## BiBrCl2 (Cm)
r2SCAN+rVV10 results
electron effective mass m* (in-plane): 0.66 m_e
electron effective mass m_n* (density of states): 1.2 m_e
electron effective density of states (Nc) at 300 K: 3.5e+19 cm^-3
E_CB2 − E_CB1: 0.72 eV
m_h*: 1.9 m_e
intralayer hole effective mass: 2.1 m_e

## triclinic YPSe₃S (#2)
r2SCAN+rVV10 results
electron effective mass m* (in-plane): 0.70 m_e
electron effective mass m_n* (density of states): 1.5 m_e
electron effective density of states (Nc) at 300 K: 4.4e+19 cm^-3
E_CB2 − E_CB1: 0.53 eV
m_h*: 1.4 m_e
intralayer hole effective mass: 1.3 m_e

## NaYbMnO3 (Cmcm)
r2SCAN+U results
electron effective mass m* (in-plane): 38 m_e
electron effective mass m_n* (density of states): 20 m_e
electron effective density of states (Nc) at 300 K: 2.3e+21 cm^-3
ΔE to next CB (same spin): 0.00 eV
m_h*: 6.1 m_e
intralayer hole effective mass: 5.8 m_e

## orthorhombic BiMg₂Br (#63)
r2SCAN+rVV10 results
electron effective mass m* (in-plane): 0.13 m_e
electron effective mass m_n* (density of states): 0.16 m_e
electron effective density of states (Nc) at 300 K: 1.7e+18 cm^-3
E_CB2 − E_CB1: 0.36 eV
m_h*: 0.26 m_e
intralayer hole effective mass: 0.18 m_e

## triclinic CoSb₂O₃Br₂ (#2)
r2SCAN+U+rVV10 results
electron effective mass m* (in-plane): 0.96 m_e
electron effective mass m_n* (density of states): 2.2 m_e
electron effective density of states (Nc) at 300 K: 8.1e+19 cm^-3
ΔE to next CB (same spin): 0.02 eV
m_h*: 1.6 m_e
intralayer hole effective mass: 1.1 m_e

## orthorhombic Ni(IO₃)₂·2H₂O (#61)
r2SCAN+rVV10 results
electron effective mass m* (in-plane): 0.53 m_e
electron effective mass m_n* (density of states): 0.74 m_e
electron effective density of states (Nc) at 300 K: 1.6e+19 cm^-3
ΔE to next CB (same spin): 0.23 eV
m_h*: 7.7 m_e
intralayer hole effective mass: 5.2 m_e

## monoclinic WO₂IBr (#9)
r2SCAN+rVV10 results
electron effective mass m* (in-plane): 0.30 m_e
electron effective mass m_n* (density of states): 1.4 m_e
electron effective density of states (Nc) at 300 K: 3.9e+19 cm^-3
E_CB2 − E_CB1: 0.31 eV
m_h*: 1.1 m_e
intralayer hole effective mass: 1.0 m_e

## orthorhombic Tl₂O₂BrCl (#25)
r2SCAN+rVV10 results
electron effective mass m* (in-plane): 0.23 m_e
electron effective mass m_n* (density of states): 0.24 m_e
electron effective density of states (Nc) at 300 K: 3e+18 cm^-3
E_CB2 − E_CB1: 2.34 eV
m_h*: 2.0 m_e
intralayer hole effective mass: 1.4 m_e